r²SCAN gives silver fluorophosphate [C2/c] a highest polar longitudinal optical phonon frequency of 1148 cm-1. r2SCAN+rVV10 and HSE06 predicts that NiNF [P-3m1] has a highest polar longitudinal optical phonon frequency of 511 cm-1. r2SCAN and r2SCAN+rVV10 gives NbSe2Cl2 [P-1] a highest polar longitudinal optical phonon frequency of 355 cm-1. r2SCAN and r2SCAN+rVV10 predicts that Ti(N3)Cl3 [P-1] has a highest polar longitudinal optical phonon frequency of 2232 cm-1. r²SCAN predicts that Ag2CdSiSe2S2 [C2] has a highest polar longitudinal optical phonon frequency of 519 cm-1. r2SCAN+rVV10 and HSE06 predicts that Rb3FeS3 [P21/c] has a highest polar longitudinal optical phonon frequency of 377 cm-1. r2SCAN and PBEsol+U gives samsonite (Ag4MnSb2S6) a highest polar longitudinal optical phonon frequency of 340 cm-1. r²SCAN predicts that rutile SnO2 [P42/mnm] has a highest polar longitudinal optical phonon frequency of 743 cm-1. r2SCAN+U and HSE06 predicts that FeInF6 [P-31c] has a highest polar longitudinal optical phonon frequency of 635 cm-1. r2SCAN and HSE06 gives the calcium manganese arsenide CaMn2As2 [P-3m1] a highest polar longitudinal optical phonon frequency of 265 cm-1. r²SCAN predicts that half-Heusler LiCdAs [F-43m] has a highest polar longitudinal optical phonon frequency of 294 cm-1. r²SCAN predicts that the yttrium magnesium platinum oxide Y2MgPtO6 [P2_1/c] has a highest polar longitudinal optical phonon frequency of 699 cm-1. r²SCAN gives lead oxymolybdate [C2/m] a highest polar longitudinal optical phonon frequency of 917 cm-1. r²SCAN predicts that double perovskite Sr2CaUO6 has a highest polar longitudinal optical phonon frequency of 668 cm-1. r²SCAN gives the strontium bismuth oxide Sr2Bi2O7 [Imma] a highest polar longitudinal optical phonon frequency of 645 cm-1. r2SCAN and r2SCAN+rVV10 predicts that the rubidium indium sulfide Rb3InS3 [C2/m] has a highest polar longitudinal optical phonon frequency of 359 cm-1. r²SCAN gives CN [Pnnm] a highest polar longitudinal optical phonon frequency of 1413 cm-1. r²SCAN predicts that Zn(NO3)2 [R-3] has a highest polar longitudinal optical phonon frequency of 1485 cm-1. r2SCAN+U and HSE06 gives the strontium vanadium oxide Sr2VO4 [P2_1/c] a highest polar longitudinal optical phonon frequency of 836 cm-1. r2SCAN+rVV10 and HSE06 gives rhenium(VI) oxytetrafluoride [C2/c] a highest polar longitudinal optical phonon frequency of 1132 cm-1. PBEsol+U predicts that the strontium copper oxide Sr3Cu2O5 [Immm] has a highest polar longitudinal optical phonon frequency of 569 cm-1. r²SCAN gives ZnAl4As4Se [R3m] a highest polar longitudinal optical phonon frequency of 397 cm-1. r²SCAN gives AlTa3(PO4)6 [R3] a highest polar longitudinal optical phonon frequency of 1335 cm-1. r²SCAN predicts that RbCd(NO2)3 [R3] has a highest polar longitudinal optical phonon frequency of 1397 cm-1. r²SCAN predicts that barium rhenium hydride [P6_3/mmc] has a highest polar longitudinal optical phonon frequency of 2095 cm-1. r2SCAN and r2SCAN+rVV10 predicts that Ge3SeS2 [P21/m] has a highest polar longitudinal optical phonon frequency of 317 cm-1. r2SCAN and r2SCAN+rVV10 predicts that CaAl2Si2-type BaCd2As2 [P-3m1] has a highest polar longitudinal optical phonon frequency of 194 cm-1. r2SCAN and r2SCAN+rVV10 gives the magnesium zinc telluride MgZn3Te4 [I-42m] a highest polar longitudinal optical phonon frequency of 277 cm-1. r²SCAN gives vimsite (calcium metaborate dihydrate) a highest polar longitudinal optical phonon frequency of 3708 cm-1. r2SCAN and r2SCAN+rVV10 gives C14H8N2O6U [P-1] a highest polar longitudinal optical phonon frequency of 3207 cm-1. r²SCAN predicts that barium hexagallate [P6_3mc] has a highest polar longitudinal optical phonon frequency of 753 cm-1. r²SCAN gives Sr2SeO5 [I4mm] a highest polar longitudinal optical phonon frequency of 881 cm-1.